Calculated properties

- YScGaN3 in P3m1, #156, -3.6% biaxial strain parallel to (0001): GGA-PBEsol strain normal to the (0001) plane 1.921 %
- InCr3O4Cl4, 2D sheet: GGA-PBE net magnetic moment 0.75 μB/atom
- ordered EuS0.5Te0.5 in P4/mmm, #123, +2% strain applied along the [001] axis: GGA-PBE mean transverse strain -0.120 %
- Be3HgO4 in I-42m, #121: MACE-MPA-0 (machine-learned potential) (remark: without LO-TO splitting) highest zone-center phonon frequency 664 cm-1